At the HSE06+BSE level, MgO4Zn3 [Cmmm, no. 65] (under uniaxial strain of -1.6% in the [100] direction) shows a refractive index at 589 nm with excitons of 2.085.
According to PET-MAD-S 1.6 (machine-learned potential), CuRh2V [Fm-3m, no. 225] (using the Rh2CuPb cell parameters) has a lowest optical phonon at the zone centre (negative if imaginary) of 91.58 cm⁻¹.
At the PBEsol level, N2Nb4SSn [P-6m2, no. 187] shows a density of states within about 0.2 eV of the Fermi level of 0.683 states/eV per atom, a shear modulus (Hill average) of 54.55 GPa, a Young's modulus (Hill average) of 149.1 GPa, an elastic constant C11 of 224.3 GPa, an elastic constant C12 of 145.4 GPa and an elastic constant C13 of 167.8 GPa.
According to DD-PBE0, AgCl4Li3 [R3m, no. 160] has a calculated smallest direct gap of 6.048 eV.
According to AM05, Ga3LaPd [I4mm, no. 107] has a density of states within about 0.2 eV of the Fermi level of 0.449 states/eV per atom.
At the PBEsol level, Cu2S3SeSnZn [P1, no. 1] (under uniaxial strain of +1% in the [010] direction) (remark: without LO-TO splitting) shows a highest zone-center phonon frequency of 327 cm⁻¹.
At the PET-OMat-S (machine-learned potential) level, Co2SnZn [Fm-3m, no. 225] shows a lowest optical phonon at the zone centre (negative if imaginary) of 172.0 cm⁻¹.
According to r2SCAN, CdHg3S5Zn [R3m, no. 160] has a calculated smallest direct gap of 0.339 eV.
At the r2SCAN+D4 level, CdS5Sr4 [I4/mmm, no. 139] (remark: doubtful: it includes the strain energy of another functional's geometry) shows a formation energy of -2.14 eV per atom.
At the HISS level, cubic Mn2RuSn [F-43m, no. 216] shows a net magnetic moment of 2.08 μB per atom.
At the PBEsol level, IMnO2Sb [P2_1/m, no. 11] (remark: not the ground state) shows a formation energy of -1.10 eV per atom.
At the r2SCAN level, wurtzite SiGe [P63mc] (at 1.5 GPa) shows a lattice constant a of 3.881 Å, a lattice constant c of 6.415 Å, a density of 3.997 g/cm³, a mean distance to the nearest neighbour of 2.382 Å, a shortest distance from Si to its first shell of neighbours of 2.382 Å and a longest distance from Si to its first shell of neighbours of 2.399 Å.
According to SCAN+rVV10, Cl6CsSbZn [P312, no. 149] has a volume of 32.5 Å³ per atom.
According to HSE06, K2NiF4-type calcium orthosilicate (+2% equibiaxial strain in (100), other strain components zero) has a calculated smallest direct gap of 6.890 eV, an energy relative to the unstrained cell of 10.03 meV/atom and a mean in-plane stress, positive in tension of 7.176 GPa.
At the HSE06 level, AuZr4 [I4/mmm, no. 139] shows a formation energy of -0.22 eV per atom.
According to HSE06, In2OTi6 [P-3m1, no. 164] has a formation energy of -0.78 eV per atom.
At the PBEsol level, Ti3HfIn2 [P4/mmm] shows a lowest optical phonon at the zone centre (negative if imaginary) of 68.44 cm⁻¹, a resistivity from phonons at 300 K (in the basal plane) of 24.78 μΩ cm, an electron-phonon coupling constant λ of 0.352 and an electrons' mean free path at 300 K of 4.573 nm.
According to r2SCAN, Al2CoTi [P4/mmm, no. 123] has a density of states within about 0.2 eV of the Fermi level of 0.685 states/eV per atom, a mean Fermi velocity of 3.346 10⁵ m/s, a Drude plasma energy (mean over directions) of 4.559 eV, a Drude plasma energy (in the basal plane) of 4.487 eV, a Drude plasma energy (along c) of 4.700 eV and a resistivity times mean free path, ρλ (mean over directions) of 10.24 10⁻¹⁶ Ω m².
According to HSE06, Fe4MgY [F-43m, no. 216] has a calculated band gap of 0.00 eV.
According to PBEsol, Co6NbSn3Zr2 [Immm, no. 71] has a formation energy of -0.35 eV per atom.
At the SG4 level, AlGaN2 [P-4m2, no. 115] (under 5 GPa pressure) shows a volume of 10.6 Å³ per atom.
At the PBEsol level, SiO2 (silicon(IV) oxide) [Ibam, no. 72] (under biaxial strain of -3.6% in the (010) plane) shows a lowest optical phonon at the zone centre (negative if imaginary) of -77.15 cm⁻¹, a mean electronic relative permittivity of 2.508 and a long-wavelength refractive index (mean over directions) of 1.584. Measurements on unstrained SiO2 (amorphous) find an electronic permittivity of 2.25. Measurements on unstrained SiO2 (amorphous, fused silica) find a refractive index of 1.55 (at 200 nm).
According to PBEsol, Be2GePbP4 [I-4] has a bulk modulus of 79 GPa.
At the MACE-MPA-0 (machine-learned potential) level, Bi2EuNa3S6 [C2/m, no. 12] shows a formation energy of -1.03 eV per atom.